r²SCAN run on rhombohedral W2VN3 in R32, R32 order with 42% unlike pairs (remark: doubtful: it includes the strain energy of another functional's geometry) finished: energy relative to the R32 order with 67% unlike pairs = 15.06 meV/atom